{"formula": "PdTl2F6", "sg": "P-3m1, No. 164", "case": "(10-10) facet, 10.2 Å thick", "xc": "PBEsol", "electron affinity (EA) [eV]": 4.99}
{"formula": "TlInF3", "sg": "C2/m", "case": "(110) surface, 8.4 Å film", "xc": "HSE06", "calculated Eg [eV]": 3.76}
{"formula": "Ag4TeO5", "sg": "I4/m, No. 87", "case": "(0 0 1) facet, 7.8 Å thick", "xc": "rev-vdW-DF2", "electron affinity (EA) [eV]": 5.63}
{"formula": "Cs2VCl4Br2", "sg": "I4/mmm", "case": "Sr substituting for Cs, 1 in 8", "xc": "vdW-DF", "remark": "doubtful: it includes the strain energy of another functional's geometry", "ΔE_sub [eV]": -2.12}